DFT results

crystal & system & theory & remark & initial-state O 1s binding-energy shift (relative to its element's mean in the defect-free film) [eV] & initial-state O 1s binding-energy shift (relative to the same atom without the defect) [eV] \\
\hline
InGaZnO$_{4}$ with an amorphous structure & O atom (bonded to 1 In and 3 Zn; 3.22 Å from the defect) at an O vacancy holding one H (charge -1; as H on metal; the missing O was bonded to 2 In, 1 Ga and 1 Zn; nearest metals Zn at 1.6 Å, Ga at 2.2 Å, In at 2.4 Å, Ga at 3.1 Å and In at 3.3 Å) & DFT-r2SCAN & not checked against measurements; a learned potential made the glass; metals trap two of the electrons, and in HSE06 such forms are almost never as stable as charge +1; without the cell's charged background, about 0.2 eV higher per unit of positive charge; with the core hole its sign may differ & 0.20 & 0.10 \\